a-InGaZnO4 obtained at a quenching rate of 270 K ps⁻¹, O atom (bonded to 1 In, 1 Ga and 1 Zn; to 2 In, 1 Ga and 1 Zn without the defect; 3.98 Å from the defect) at an O vacancy holding one H (charge -1; as H on metal; the missing O was bonded to 2 In and 1 Zn; nearest metals In at 1.9 Å, In at 2.0 Å, In at 2.6 Å, Ga at 3.2 Å and Ga at 3.3 Å) by HSE06 on r2SCAN geometries (remark: such values missed their lab check; a learned potential made the glass; metals trap two of the electrons, and in HSE06 such forms are almost never as stable as charge +1; includes a lasting rearrangement of the glass) => ¹⁷O quadrupolar coupling constant C_Q 2.69 MHz